Compound & Symmetry & Case & Method & Remark & Result \\
\hline
Eu$_3$P$_3$N$_7$ & P2/c & - & r2SCAN & - & electron mass (at 3° from [101]) 1.0 m_e; electron mass (along b) 1.5 m_e; electron mass (at 5° from [10−1]) 1.8 m_e \\
Li$_2$Hf(BO$_3$)$_2$ & P-3 & - & r²SCAN+rVV10 & - & distance to the next valence band 0.15 eV \\
V$_5$Ru & Cmmm & - & r2SCAN & - & energy of formation -0.2 eV/atom \\
Sc2Zr4Sn3C3 & C2/c & 119Sn Mössbauer spectrum & r2SCAN & - & mean isomer shift against CaSnO3 or SnO2 2.14 mm/s \\
Y$_2$Zn$_2$Ga & C2/m & - & r2SCAN & - & field gradient Vzz (Ga) 4.65 ×10²¹ V/m²; field gradient's asymmetry (Ga) 0.09; quadrupole coupling size (Ga) 19.2 MHz; highest NQR line (Ga) 9.64 MHz \\
Dy$_4$Bi$_2$S$_9$ & Pnma & - & r2SCAN & 4f levels left out & calculated band gap 1.3 eV \\
half-Heusler MnPdSb & - & - & r2SCAN & - & elastic constant (C11) 128 GPa; elastic constant (C12) 90.0 GPa; elastic constant (C44) 39.3 GPa \\
Fe$_2$Ga & Pnma & - & r2SCAN & - & mean Bader basin volume (Fe) 12.0 Å³; mean Bader basin volume (Ga) 13.4 Å³ \\